First-principles data

Formula; Symmetry; Theory; Remark; Result
silver cobalt selenide (AgCo2Se4); Fd-3m, no. 227; r2SCAN+rVV10; with most of the surface rearranged; "elongation of the equilibrium morphology 1; particle flatness (Wulff model) 1; area-averaged γ of the equilibrium crystal shape (ECS) 0.89 J/m²; energy of formation for a particle 5 nanometres in size -0.162 eV per atom; Wadell sphericity of the Wulff polyhedron 0.97"
strontium aluminum germanide (Sr5Al5Ge); P-6m2, no. 187; r2SCAN+rVV10; -; "elongation of the equilibrium morphology 1; particle flatness (Wulff model) 1.13; largest {hkl} Wulff area fraction 26 %; area-averaged γ of the equilibrium crystal shape (ECS) 0.80 J/m²; energy of formation for a particle 5 nanometres in size -0.198 eV per atom; Wadell sphericity of the Wulff polyhedron 0.95"
yttrium aluminum oxide (Y6Al3O); Cmc21, no. 36; r2SCAN+rVV10; -; "elongation of the equilibrium morphology 1.02; particle flatness (Wulff model) 1.05; largest {hkl} Wulff area fraction 19 %; area-averaged γ of the equilibrium crystal shape (ECS) 1.22 J/m²; energy of formation for a particle 5 nanometres in size -0.628 eV per atom; Wadell sphericity of the Wulff polyhedron 0.97"
In4GeTe4; P-3m1, no. 164; r2SCAN+rVV10; -; "elongation of the equilibrium morphology 1; particle flatness (Wulff model) 4.48; largest {hkl} Wulff area fraction 71 %; area-averaged γ of the equilibrium crystal shape (ECS) 0.27 J/m²; energy of formation for a particle 5 nanometres in size -0.264 eV per atom; Wadell sphericity of the Wulff polyhedron 0.64"
Sc4GeSe3; I4/mmm, no. 139; r2SCAN+rVV10; -; "elongation of the equilibrium morphology 1.05; particle flatness (Wulff model) 1; area-averaged γ of the equilibrium crystal shape (ECS) 0.80 J/m²; energy of formation for a particle 5 nanometres in size -1.541 eV per atom; Wadell sphericity of the Wulff polyhedron 0.82"
Sc6Ga2N; Fm-3m; r²SCAN; -; "elongation of the equilibrium morphology 1; particle flatness (Wulff model) 1; largest {hkl} Wulff area fraction 43 %; area-averaged γ of the equilibrium crystal shape (ECS) 1.31 J/m²; energy of formation for a particle 5 nanometres in size -0.637 eV per atom; Wadell sphericity of the Wulff polyhedron 0.95"
LaBa2C10O3; Pmmn, no. 59; r²SCAN; -; "elongation of the equilibrium morphology 1.12; particle flatness (Wulff model) 6.42; largest {hkl} Wulff area fraction 71 %; area-averaged γ of the equilibrium crystal shape (ECS) 0.65 J/m²; energy of formation for a particle 5 nanometres in size -0.997 eV per atom"
cubic Ca3N2; -; r²SCAN; -; "elongation of the equilibrium morphology 1; particle flatness (Wulff model) 1; largest {hkl} Wulff area fraction 100 %; area-averaged γ of the equilibrium crystal shape (ECS) 0.78 J/m²; energy of formation for a particle 5 nanometres in size -0.825 eV per atom"
PbIn2Ti3Hf4B6N2; R-3m, no. 166; r²SCAN; -; "elongation of the equilibrium morphology 1; particle flatness (Wulff model) 28.37; largest {hkl} Wulff area fraction 94 %; Wadell sphericity of the Wulff polyhedron 0.24"
cobalt nickel silicide (CoNi3Si4); Pm, no. 6; r²SCAN; -; "elongation of the equilibrium morphology 1.08; particle flatness (Wulff model) 1.12; largest {hkl} Wulff area fraction 25 %; area-averaged γ of the equilibrium crystal shape (ECS) 2.02 J/m²; energy of formation for a particle 5 nanometres in size -0.280 eV per atom; Wadell sphericity of the Wulff polyhedron 0.94"
sodium indium antimonide (NaIn7Sb7); P3m1, no. 156; r2SCAN+rVV10; -; "elongation of the equilibrium morphology 1; particle flatness (Wulff model) 1.15; area-averaged γ of the equilibrium crystal shape (ECS) 0.53 J/m²; energy of formation for a particle 5 nanometres in size -0.074 eV per atom; Wadell sphericity of the Wulff polyhedron 0.86"
bismuth hafnium telluride (Bi6Hf9Te16); P-3, no. 147; r2SCAN+rVV10; -; "elongation of the equilibrium morphology 1; particle flatness (Wulff model) 3.22; largest {hkl} Wulff area fraction 59 %; area-averaged γ of the equilibrium crystal shape (ECS) 0.30 J/m²; energy of formation for a particle 5 nanometres in size -0.634 eV per atom; Wadell sphericity of the Wulff polyhedron 0.72"